First-principles data

Formula	System	Method	Remark	Result
GaGeTe in bilayer form	-	r2SCAN+rVV10	this method failed a lab check: work of separation	work of adhesion (W$_{ad}$) 0.254 J/m^2
hexagonal Pd$_{2}$Si(11-21) deposited on chalcopyrite AgGaTe$_{2}$(110)	-	r2SCAN+rVV10	-	shortest film–substrate distance 2.49 Å; interfacial dipole energy 0.43 eV
3C-SiC(110)/HfRu interface	-	r2SCAN	-	areal energy density of the interface 1.52 J/m^2
CuZn(110) on Mo5Si3(101) (W5Si3 structure)	-	r2SCAN+rVV10	-	separation work 3.17 J/m^2; interfacial work of adhesion (bounded above by 2γ of the metal) 3.17 J/m^2; angle of contact 15 deg; interface distance d$_{int}$ 1.80 Å
β-BaCu$_{4}$S$_{3}$(010)/tetragonal Sr$_{2}$TiO$_{4}$(001) interface	-	r2SCAN+rVV10 with HSE06 band edges	-	hole barrier from BaCu$_{4}$S$_{3}$ into Sr$_{2}$TiO$_{4}$ 2.02 eV; electron barrier from Sr$_{2}$TiO$_{4}$ into BaCu$_{4}$S$_{3}$ -0.65 eV
SiGe(100)/CoPt interface	-	r2SCAN with HSE06 band edges	this method failed its lab check	n-type barrier height 0.83 eV; p-type barrier height 0.20 eV
NiGe(010)/Ge(001) interface with Pt substituted for Ni	1.55×10¹⁴ atoms/cm²	r2SCAN	the Fermi level reaches a band edge; an idealized interface; this method failed its lab check	Schottky barrier height change for electrons relative to the clean interface -0.03 eV
InAs$_{1-x}$P$_{x}$ (x = 0.6875)/InAs$_{1-x}$P$_{x}$ (x = 0.1875) heterojunction grown on InP(001)	-	HSE06 + SOC	-	electron barrier from InAs$_{0.3125}$P$_{0.6875}$ into InAs$_{0.8125}$P$_{0.1875}$ -0.233 eV; hole barrier from InAs$_{0.3125}$P$_{0.6875}$ into InAs$_{0.8125}$P$_{0.1875}$ -0.276 eV; computed band gap E$_{g}$ of InAs$_{0.3125}$P$_{0.6875}$ 1.020 eV; computed band gap E$_{g}$ of InAs$_{0.8125}$P$_{0.1875}$ 0.511 eV